Computed values

compound & space group & system & method & remark & energy relative to the Amm2 ordering [meV per atom] \\
\hline
Sr2PdLiAs2 & Pmma & - & SCAN+rVV10 & doubtful: it includes the strain energy of another functional's geometry & 29.04 \\
HfSi3C4 & Amm2 & ordered, space group Pm & LDA & - & 0.001 \\
TaV3Ir2Co4 & Pmc21 & - & GGA-PBEsol & doubtful: the cells may differ in a second way, such as a distortion that only some of them made, so their differences needn't come from the stated change & -14.96 \\
Cd2Hg2SeTe3 & Ima2 & - & TM & doubtful: it includes the strain energy of another functional's geometry & 6.823 \\
PbHg3Te4 & Cm & - & rMS-RPBEl & doubtful: it includes the strain energy of another functional's geometry & 0.134 \\
HfZr2Pt2NiAl3 & Imm2 & - & r²SCAN & doubtful: the cells may differ in a second way, such as a distortion that only some of them made, so their differences needn't come from the stated change & -6.769 \\
In3GaP2As2 & C2 & - & PBEsol0 & doubtful: it includes the strain energy of another functional's geometry & 1.484 \\
Cd2HgZnSe4 & Pm & - & PET-OMat-S (machine-learned potential) & - & -1.953 \\
B2PN & P-6m2 & Pmm2 order with 0% unlike pairs & LDA & doubtful: it includes the strain energy of another functional's geometry & 420.9 \\
Mg2Cd2S3Se & Cmm2 & - & WC & doubtful: it includes the strain energy of another functional's geometry & -0.752 \\
GaAl3P2As2 & Cmm2 & - & GFN1-xTB (tight binding) & - & -1.752 \\
Fe2CoNiB4 & Pm & Pm order & RPA@PBEsol & doubtful: it includes the strain energy of another functional's geometry & -3.951 \\